Simulation summary

Compound, Space group, Case, Functional, Remark, Result
thermal atomic layer deposition of molybdenum on Mo(110) from bis(cyclopentadienyl)molybdenum dichloride and then (CH3)2NNH2, -, "doses: 10 Pa for 2 s then 100 Pa for 10 s, with 5 s purges", a mean-field microkinetic model on r²SCAN+rVV10//rev-vdW-DF2 (worse than guessing on published processes), "this model missed its lab check; the precursor already loosens a ligand as it lands; the model has no sink for the precursor's carbon, so any that stays limits growth; no growth of Mo, with solid C favoured; that may be false, as this functional puts deposition too far uphill", net Mo atom uptake per ALD cycle at 100 °C 0.00 atoms/nm²; net Mo atom uptake per ALD cycle at 200 °C 0.00 atoms/nm²; net Mo atom uptake per ALD cycle at 300 °C 0.00 atoms/nm²; net Mo atom uptake per ALD cycle at 400 °C 0.00 atoms/nm²
GaP(110) (clean surface), -, "etch step *GaF2 + F2(g) → *GaF2-F + F (on 1 P), where F is shared with Ga (F2 splitting its F-F bond; once the site has reacted with 2 F2), 1.25 nm² cell", RPBE//r²SCAN+rVV10, not checked against measurements; a barrierless path may exist; a higher saddle may lie on the way; a lower path may exist; a surface atom is also pulled from its site; the molecule first splits at other atoms; the saddle covers only a later part of the step; the saddle covers only part of the step, reverse barrier 0.15 eV
Ta2N, "P-3m1, No. 164", "free-standing [0001] nanowire (d = 0.46 nm), 6 atoms per repeat, as Ta4N2", RPBE on rescaled r²SCAN geometries, -, largest local magnetic moment on any atom 0.09 Bohr magnetons; minimum atomic magnetic moment m_min (negative when opposite to the largest moment) 0.00 Bohr magnetons; sum of local magnetic moments per 6-atom cell 0.22 Bohr magnetons
Cu, "Fm-3m, No. 225", "cleavage fracture on a (111) plane decorated with Al_Cu substitutional defects, 6.03 Al per nm² or 1 per 3 primitive cells of the plane, neutral cell, cut between atomic planes 2.06 Å apart", r²SCAN, not checked against measurements, "change in unrelaxed cleavage energy per Al atom with respect to the pristine crystal -0.25 eV; σ_max of the rigid traction–separation curve 21.4 GPa; peak traction change Δσ_max/σ_max,0 relative to the pure crystal -3.3 %"
IrSi, "Pnma, No. 62", Ag dopant on a Si site (Ag(Si)), r²SCAN, not checked against measurements, solution energy of Ag relative to bulk Ag and bulk Si 3.61 eV
3C-SiC, -, "Au dopant on a Si site (Au(Si)), 3C polytype, charge +1, spin 1, about C1 symmetry, nucleus: Si with 4 C at 1.87 to 1.88 Å, 1.87 Å from the atom with the most spin", HSE, the ground state is unsure, local spin population from Voronoi analysis 0.007 electrons; Ns↑ − Ns↓ in the atom's PAW sphere -0.002 electrons; spin-up minus spin-down p occupation in the atom's PAW sphere -0.005 electrons; d-projected spin magnetization within the atom's PAW sphere 0.008 electrons
"niobium-doped Ga2O3 in the α (R-3c) phase (Nb on 3.12% of Ga sites, 1.3×10²¹ Nb atoms per cm³)", -, "periodic array of neutral dopants, at the undoped r2SCAN lattice, no spin-orbit coupling", r²SCAN, "not checked against measurements; dopant states pin the Fermi level, so the carrier count is an estimate", CBM weight on Nb 0.4 %; CBM exchange splitting ΔEex (minority − majority) 0.018 eV
Cu3Al, "Pmmn, No. 59", "free-standing [001] nanowire (d = 0.49 nm), with the a axis shorter than b, 7 atoms per repeat, as Al2Cu5, 300 K, current along the wire", PBEsol on rescaled r²SCAN geometries, "not checked against measurements; partly reconstructed from the ideal cut; run without spin, though it may be magnetic", "G_ball 3.01 G₀; area-normalized ballistic conductance 1.24 ×10¹⁵ S/m²; specific ballistic conductance (G/A) divided by its bulk value 1.30; conductivity ratio σ/σ_bulk assuming equal, constant relaxation times 0.810"
amorphous MgAl2O4, -, "one H2 molecule, at one cell's lowest site, centred 2.37 Å from the nearest atom of the undisturbed glass, closest contact H to O 2.31 Å", r²SCAN on r²SCAN+rVV10 geometries, not checked against measurements; a learned potential made the glass, "solution energy (relative to the free gas, negative if bound) 0.41 eV"
OH-terminated α-cristobalite SiO2(101) with 4.9 single Si-OH groups per nm², -, "band of the O-H stretch of OH bonded to Si (one mode per cell) at the reacting site before the step O-SiMe3* + SiH(NMe2)3 → O-SiH(NMe2)2* + SiMe3(NMe2) (earlier: SiMe3(NMe2) binds at O-H and loses NMe2 as HNMe2), 1.6 nm² cell", rev-vdW-DF2, such values missed their lab check in r2SCAN+rVV10, harmonic normal-mode frequency 3653 1/cm
amorphous In-Ga-Zn oxide (In:Ga:Zn = 2:1:3), -, "O atom (neighbours Zn at 1.97 Å (which has 4 O), In at 2.10 Å (5 O), In at 2.13 Å (6 O), Zn at 2.19 Å (5 O)), defect-free, quenched sample 6, 1 eV broadening, energy scale calibrated to ZnO's measured peak", r²SCAN with half a core hole, such values missed their lab check; a learned potential made the glass, O K-edge absorption onset at a cross section of 0.25 Mb 531.93 eV; O K-edge absorption centroid position in the 528–548 eV window 538.42 eV; O K-edge NEXAFS peak position (1st of 3) 534.8 eV; O K-edge absorption peak energy (2nd of 3 peaks) 537.1 eV; O K-edge photoabsorption peak location (no. 3 of 3) 544.8 eV
(0001) surface of β-Si3N4 covered with NH2 (6.0 nm⁻²) and NH (6.0 nm⁻²), -, "reaction N-H* + Ti(C5Me5)(OMe)3 → N-Ti(C5Me5)(OMe)2* + MeOH (first ligand exchange), 1.50 nm² cell", RPBE//r²SCAN+rVV10, not checked against measurements, "reactant adsorption energy (negative if bound) 0.34 eV; net energy change from isolated reactants to isolated products 1.64 eV; ΔE (separated reactants → adsorbed products, before desorption) 1.68 eV; gaseous product desorption energy -0.04 eV"
amorphous In-Ga-Zn oxide (In:Ga:Zn = 3:1:1), -, "Ga atom (bonded to 5 O; 3.22 Å from the defect) at an O vacancy with one H 2.7 Å away (charge -1; as H on metal; the missing O was bonded to 2 In and 1 Ga; the metals nearest to the vacant site are In at 1.5 Å, Ga at 1.7 Å, In at 2.9 Å, Zn at 3.2 Å and In at 3.3 Å)", r²SCAN, "not checked against measurements; a learned potential made the glass; metals trap two of the electrons, and in HSE06 such forms are almost never as stable as charge +1; includes a lasting rearrangement of the glass; without the cell's charged background, about 0.2 eV higher per unit of positive charge; with the core hole its sign may differ", "Ga 1s BE shift (initial state only) vs. mean Ga BE of the defect-free film -0.01 eV; Ga 1s BE shift (initial state only, same atom, defective minus pristine) 0.10 eV"
reaction Al(CH3)2Cl* → Al(CH3)Cl* + CH3* on Al-terminated RuAl(100) precovered with 2.5 (EtCp) per nm², -, 1.61 nm² cell, harmonic transition-state theory on RPBE//rev-vdW-DF2, "the barrier may be too high, as the path starts above the reactants' lowest state; the saddle has no imaginary mode on a rigid slab; the layer rearranges into a higher form than its reference, and a lower one may exist; the search may have missed a lower arrangement of the layer; may be too fast, as any rise to the separated fragments isn't counted; the reactant is unbound in this method, so this means little", log10 of the forward rate coefficient in s⁻¹ at 200 °C 1.2; log10 of the forward rate coefficient in s⁻¹ at 300 °C 3.2; log10 of the forward rate coefficient in s⁻¹ at 400 °C 4.6
"the aqueous cleavage of the Si-C bond of SiF3-CH2NH2 (a cluster model of a low-k film, as made or after a plasma) by acid hydrolysis with H3O⁺", -, "3 further explicit waters, etchant at 1 mol/L, an alternative to the lowest path found, associative path", ωB97M-V/C-PCM//B3LYP-D4, this method missed its lab check, activation free energy at 25 °C (largest rise from the reactants or any earlier minimum) 133.2 kJ mol⁻¹
amorphous Al2O3 bearing 7.2 fluorine atoms per square nanometer, -, "F atom (bonded to C, and to Al of the surface) of intact adsorbed hexafluorobutadiene, coverage 0.90 per nm²", HSE06 ΔSCF on r²SCAN+rVV10 geometries, "its lab check passed, but had no case like this; one small patch, and a learned potential made the glass; the surface is metastable, as it has a lower form", "F 1s BE (vs. E_vac of the adsorbate-free surface, one-point calibration to experiment) 694.79 eV"